Simulation summary

| crystal | case | method | remark | result |
|---|---|---|---|---|
| Si-H scission by OH⁻ (aq., Si(OSiH3)(SiH3)2-H cluster for native Si oxide) | 3 further explicit waters, etchant at 1 mol/L, associative path | ωB97M-V/C-PCM//B3LYP-D4 | this method missed its lab check | complexation free energy at 25 °C (reactant complex minus separated reactants) 43.1 kJ mol⁻¹; ΔG of the adduct intermediate with respect to the separate reactants at 25 °C 3.4 kJ mol⁻¹; Gibbs free energy of TS2 (Si–H cleavage and 2 H transfers) relative to the separated reactants at 25 °C 29.1 kJ mol⁻¹; Gibbs energy ΔG of the post-reactive complex relative to the reactants at infinite separation (25 °C) -93.1 kJ mol⁻¹ |
| Si–Si bond cleavage by water in the presence of aqueous ethylenediamine in the Si model cluster Si(SiH3)F2-SiH3 | 3 further explicit waters, etchant at 1 mol/L, associative path | r2SCAN-D4/SMD//B3LYP-D4 | this method missed its lab check | complexation free energy at 25 °C (reactant complex minus separated reactants) 22.2 kJ mol⁻¹; first transition-state free energy with respect to infinitely separated reactants (silicon–oxygen bond formation and hydrogen transfer, 25 °C) 19.8 kJ mol⁻¹; relative free energy ΔG of the adduct IM1 at 25 °C (separated reactants taken as zero) -35.8 kJ mol⁻¹; free energy of intermediate 2 (an adduct) with respect to the isolated reactants at 25 °C -17.3 kJ mol⁻¹; Gibbs energy of the third transition state relative to the separated reactants (Si-Si breaks, 25 °C) -0.5 kJ/mol; Gibbs free energy of intermediate 3 (bond cleaved, new group on the central atom) relative to the separated reactants at 25 °C -17.0 kJ mol⁻¹ |